Simulation summary

Calculations on Ra2BaSr3Se6 (space group Cm) with HSE06 yield a mean bond length at the Sr site for 6-fold coordination of 3.191 Å and a mean bond length at the Ba site for 6-fold coordination of 3.275 Å.